1. insertion reaction WOCl₄ + SiH₂ → WO(SiH₂Cl)Cl₃ in the gas phase: ωB97X-D3(BJ) W–Cl bond distance (reacting bond, first reactant) 2.28 Å, Mayer's bond order for the reacting tungsten-chlorine bond in the first-listed reactant 1.10, Hirshfeld atomic charge on tungsten in reactant 1 0.69 e
2. a-MoO₃ surface (4.1 OH nm⁻²) representing the native oxide of molybdenum, butanethiol adsorbed, 1.46 nm² supercell: rev-vdW-DF2//r2SCAN+rVV10 (remark: not checked against measurements; one patch of a glass that a learned potential made) E_ads of the molecule (negative = bound) -0.82 eV